Calculated properties

| compound | symmetry | case | experiment | functional | remark | result |
|---|---|---|---|---|---|---|
| Mn3SiSe5 | P-1, No. 2 | - | - | r2SCAN+rVV10 | - | cell volume per atom 21.6 Å³/atom |
| Ti3CrCo4GeSi3 | Pm, No. 6 | - | - | r2SCAN | - | density 6.34 g cm⁻³; energy above the convex hull of competing phases 14 meV per atom; energy of cohesion 5.14 eV atom⁻¹; density of states at the Fermi level 0.41 per eV per atom |
| beta-silver tetraiodocadmate | I-42m, No. 121 | - | - | AFQMC on cohesion (against r2SCAN+rVV10) | - | cohesive energy correction ΔE_coh from AFQMC -0.06 eV atom⁻¹ |
| PdAgGa2 | Amm2, No. 38 | - | - | r2SCAN | - | E_form -0.31 eV atom⁻¹ |
| ScMoO4F | C2/c, No. 15 | - | - | G₀W₀@r2SCAN | - | theoretical direct–fundamental quasiparticle gap difference (G₀W₀, electron–hole interaction neglected) 0.08 eV |
| NbV2Se3 | Cmcm | - | - | r2SCAN+rVV10 | - | net magnetization 0.00 μB per atom |
| Ag2Mg2SiO5 | Ama2, No. 40 | - | - | r2SCAN | - | net magnetization 0.00 μB per atom |
| Li2Ti3Sb2Te2 | P-3m1, No. 164 | double counting: fixed, bands: pbesol, kelvin: 600 | - | PBEsol+DMFT at 600 K with a fixed double counting | - | relative DMFT spectral weight of the magnetic ions at the poorer gap edge (taken as 0 for no gap or a gap set by a wide band) 0.00 % |
| FeRuO4 | P21212, No. 18 | - | - | HSE06 | - | theoretical smallest direct gap 1.50 eV |
| V2WO7 | P21/c | - | V2WO7 (monoclinic, C2): density 5.41 g/cm³ (directly measured, not X-ray) | r2SCAN+U+rVV10 | - | density 6.08 g cm⁻³; energy above the convex hull of competing phases 36 meV per atom |
| IrOsO4 | I41md | - | - | r2SCAN | - | density 11.63 g cm⁻³; energy above the convex hull of competing phases 13 meV per atom; energy of cohesion 5.46 eV atom⁻¹; density of states at the Fermi level 0.42 per eV per atom |
| Cs4HgCdAsP | R3m, No. 160 | (10-11) facet | - | r2SCAN | - | surface formation energy 0.13 J/m^2 |
| ScHSe | P-6m2, No. 187 | - | - | HSE06 | - | theoretical smallest direct gap 1.47 eV |
| Pt2TeSe4 | P-1, No. 2 | - | - | r2SCAN+rVV10 | - | E_form -0.35 eV atom⁻¹ |
| CaBi2SnO8 | C2/m, No. 12 | - | - | r2SCAN | - | compression modulus 146 GPa |
| MnVSe3F | P3m1, No. 156 | - | - | r2SCAN+rVV10 | - | density 5.26 g cm⁻³; energy above the convex hull of competing phases 47 meV per atom; energy of cohesion 4.21 eV atom⁻¹; density of states at the Fermi level 0.37 per eV per atom |
| Cu2RuO5 | C2/c, No. 15 | - | - | r2SCAN | - | E_form -0.81 eV atom⁻¹ |
| C14 Laves phase NbFe2 | P63/mmc | double counting: fixed, bands: r2scan, kelvin: 600 | - | r2SCAN+DMFT at 600 K with a fixed double counting, paramagnetic | - | band gap of the paramagnetic state from DMFT 0.0 eV |
| hexagonal trilithium phosphide | P63/mmc, No. 194 | - | - | HSE06 | - | theoretical smallest direct gap 2.82 eV |
| BeH(BH4) | C2221, No. 20 | - | - | r2SCAN | the crystal is unstable | H2 removal energy averaged over the entire H2 content 0.15 eV per molecule |
| BiNbSb2Te6 | P3, No. 143 | - | - | r2SCAN+rVV10 | - | cell volume per atom 31.9 Å³/atom |
| Mn2Sn2O5 | P21/c | - | - | r2SCAN+U+rVV10 | - | highest magnetic moment on any atom 4.08 μB; net magnetization 0.00 T; magnetic energy difference ΔE = E_other − E_FM (lowest-energy other order) -28 meV per magnetic atom |
| AlRuO4 | P-421m, No. 113 | - | - | r2SCAN | not an altermagnet | transport spin polarization for the optimal current direction 0.00 %; maximal altermagnetic spin-splitting energy 0.00 eV; average AM spin splitting 0.000 eV |
| SnS3 | P21/m, No. 11 | - | - | r2SCAN+rVV10 | - | cell volume per atom 24.4 Å³/atom |